Computed values

formula; case; method; result
product complex of the gas-phase ligand exchange Hf(N(CH3)2)4 + Al(CH3)2Cl → Hf(N(CH3)2)3Cl + Al(N(CH3)2)(CH3)2; S = 0; ωB97X-D3(BJ); "Hf-N bond length (bond that breaks during the reaction) 2.31 Å; Hf–N Mayer BO (bond cleaved in the reaction) 0.54; Al-Cl bond length (bond that breaks during the reaction) 4.86 Å; Al–Cl Mayer BO (bond cleaved in the reaction) 0.00; r_Hf–Cl (bond formed during the reaction) 2.45 Å; Mayer bond order of the Hf–Cl bond formed in the reaction 0.99"
Hf(NH2)2I2 + NH3 → Hf(NH2)3I + HI (gas-phase protonolysis); -; ωB97X-D3(BJ); "r(Hf–N) for the bond formed in the first product 2.03 Å; Mayer bond order of the new Hf-N bond in the first product 1.16; Hirshfeld stockholder charge on the first product's hafnium atom 0.70 e; H–I internuclear separation for the new bond in the second-listed product 1.61 Å; MBO(H–I) for the new bond in the second product 0.99"
the second intermediate in the aqueous cleavage of the Hf-N bond of Hf(OH)3-NHHf(OH)3 (a cluster model of the oxidised surface of a nitride of Hf) by H3PO4; "3 further explicit waters, etchant at 1 mol/L, a path on which the metal first binds the new group; at this point: with the bond whole and a new group other than water on the metal"; B3LYP-D4/C-PCM; Hf-N bond distance (bond to the leaving group) 2.222 Å